DFT results

| crystal | system | functional | result |
|---|---|---|---|
| gaseous TeH(OMe) | name: hydrido(methoxo)tellurium | ωB97M-V//ωB97X-D3(BJ) | Te 5p character of the excess-electron orbital in the relaxed anion 65 %; O 2p character of the excess-electron orbital in the relaxed anion 23 %; fraction of the relaxed anion's excess-electron orbital outside the occupied free-atom shells 4 %; RMS radius of the excess-electron orbital in the relaxed anion 2.1 Å |
| gaseous Te(iPr)Cl | name: chloro(isopropyl)tellurium | ωB97M-V//ωB97X-D3(BJ) | Te 5p character of the excess-electron orbital in the relaxed anion 69 %; Cl 3p character of the excess-electron orbital in the relaxed anion 25 %; RMS radius of the excess-electron orbital in the relaxed anion 2.1 Å |
| gaseous TeMeCl | name: chloro(methyl)tellurium | ωB97M-V//ωB97X-D3(BJ) | Te 5p character of the excess-electron orbital in the relaxed anion 69 %; Cl 3p character of the excess-electron orbital in the relaxed anion 26 %; RMS radius of the excess-electron orbital in the relaxed anion 2.1 Å |